HSE06 gives Tl3H2F in I4/mmm (on the lattice of K3H2F) an average DOS within approximately ±0.2 eV of the Fermi level of 0.097 states/eV per atom.
rVV10 predicts that Mo2RhS2Se4 in #156 has an average DOS within approximately ±0.2 eV of the Fermi level of 0.309 states/eV per atom.
optB86b-vdW predicts that Bi2ScSi2Zr in #99 has an average DOS within approximately ±0.2 eV of the Fermi level of 0.475 states/eV per atom.
HSE06 gives AgSe2Tl in #166 an average DOS within approximately ±0.2 eV of the Fermi level of 0.425 states/eV per atom and a ⟨v_F⟩ of 5.055 10⁵ m/s.
PBEsol predicts that BePb2SSe2 in #164 has an average DOS within approximately ±0.2 eV of the Fermi level of 0.079 states/eV per atom, a single-crystal elastic constant C11 of 59.50 GPa, a single-crystal elastic constant C12 of 65.73 GPa, a single-crystal elastic constant C13 of 55.97 GPa, a single-crystal elastic constant C33 of 116.4 GPa and a single-crystal elastic constant C44 of 32.60 GPa.
PBEsol gives Cu3Li5 in #123 an average DOS within approximately ±0.2 eV of the Fermi level of 0.378 states/eV per atom.
r2SCAN gives LaNO2Sc2 in #164 an average DOS within approximately ±0.2 eV of the Fermi level of 0.184 states/eV per atom.
PBEsol predicts that Cd2Fe3Si in #166 ((0001)-plane biaxial strain: +2.4%) has an average DOS within approximately ±0.2 eV of the Fermi level of 0.776 states/eV per atom, a spin polarization near the Fermi level of -55.31 %, a maximum local spin moment of 2.057 μ_B and an avg. in-plane stress (+ = tension) of 5.494 GPa.
PBEsol predicts that GeMoSi in #22 has an average DOS within approximately ±0.2 eV of the Fermi level of 0.314 states/eV per atom, a polycrystalline shear modulus in the Voigt-Reuss-Hill approximation of 102.3 GPa, an isotropic Young's modulus in the Voigt–Reuss–Hill (VRH) scheme of 261.2 GPa, a direction-averaged Drude plasma frequency of 2.233 eV, an orientation-averaged ρλ product of 36.51 10⁻¹⁶ Ω m² and a polycrystalline Poisson's ratio ν (Hill average) of 0.277.
HSE06 predicts that NiPt3Ta6 in #38 ((100)-plane biaxial strain: -1.5%) has an average DOS within approximately ±0.2 eV of the Fermi level of 0.585 states/eV per atom, an energy relative to the unstrained structure of 9.944 meV atom⁻¹ and an avg. in-plane stress (+ = tension) of -6.325 GPa.
r2SCAN predicts that CNbRuZr in #187 has an average DOS within approximately ±0.2 eV of the Fermi level of 0.582 states/eV per atom.
N12-SX predicts that 1T-Se2Ti (+3.6% axial strain in the [11-20] direction) has an average DOS within approximately ±0.2 eV of the Fermi level of 0.074 states/eV per atom.